## NiFeF6 (P-1, no. 2)
r²SCAN+U results
density: 3.86 g/cm³
energy above competing phases: 31 meV/atom

## FeMoO4 (I4/mmm, no. 139)
r²SCAN+U results
density: 4.92 g/cm³
energy above competing phases: 192 meV/atom
states at Fermi level: 0.16 per eV per atom
expt.: FeMoO4 (β (MnMoO4 type, monoclinic), C2/m): density = 4.368 g/cm³ (X-ray density)